Calculated properties

## alpha-CaAlF5
r2SCAN results
E_form: -4.0 eV/atom

## Li2PtBr5 (Cmcm)
r2SCAN+rVV10 results
E_form: -1.0 eV/atom

## SnSe0.375Te0.625 (Pnma, #62), randomly substituted solid solution
r2SCAN+rVV10 results
E_form: -0.3 eV/atom

## MgSiO3 ilmenite
r2SCAN results
E_form: -3.0 eV/atom
expt.: formation enthalpy = -1490 kJ/mol, or -3.0875 eV/atom (ilmenite, 298 K)

## Hf0.5Cr0.5N (Fm-3m, #225), randomly substituted solid solution
r2SCAN results
E_form: -1.3 eV/atom

## La2Ir (P-3m1, #164)
r2SCAN+rVV10 results
E_form: -0.6 eV/atom

## Fr2Zn5(HPO4)6·4H2O (P-1)
r2SCAN results
E_form: -1.8 eV/atom

## Mn0.25Co0.75Pt3 (Pm-3m, #221), randomly substituted solid solution
r2SCAN results
E_form: -0.2 eV/atom

## Na2H4TeO6 (C2/c, #15)
r2SCAN+rVV10 results
E_form: -1.4 eV/atom

## Ba2CuF6 (I4/mmm, #139)
r2SCAN results
E_form: -3.4 eV/atom

## ZrIr0.25Mn0.75Ge (Pnma), random alloy
r2SCAN results
E_form: -0.8 eV/atom

## AgAl0.625Ga0.375Se2 (I-42d, #122), randomly substituted solid solution
r2SCAN results
E_form: -0.7 eV/atom

## Cu3Ta7O19 (P6_3/m, #176)
r2SCAN results
E_form: -2.7 eV/atom

## GdTa7O19 (P-6c2)
r2SCAN results
E_form: -3.2 eV/atom

## TiO1.875Se0.125 (Pbca, #61), randomly substituted solid solution
r2SCAN results
E_form: -3.1 eV/atom

## Zn0.25Mg0.75GeAs2 (I-42d), random alloy
r2SCAN results
E_form: -0.3 eV/atom

## Ge0.95Cd0.05Se (Pnma, #62), randomly substituted solid solution
r2SCAN+rVV10 results
E_form: -0.2 eV/atom

## La2MoO5 (I4/m, #87)
r2SCAN+U results
E_form: -3.1 eV/atom

## YRu2P2 (I4/mmm, #139)
r2SCAN results
E_form: -1.1 eV/atom

## Ba4ZrTi3O12 (R-3m)
r2SCAN results
E_form: -3.4 eV/atom

## wolframite-type ScTaO4
r2SCAN results
E_form: -3.5 eV/atom

## V0.875Ti0.125O2 (Pmma, #51), randomly substituted solid solution
r2SCAN+U results
remark: The cell didn't keep the structure that is given, since the atoms of one kind of site moved 0.17 Å together, so its values are those of a distorted form
E_form: -2.6 eV/atom

## Ti1.5V0.5AlC (P6_3/mmc, #194), randomly substituted solid solution
r2SCAN results
E_form: -0.7 eV/atom

## EuPtAs (I4_1md, #109)
r2SCAN results
E_form: -1.2 eV/atom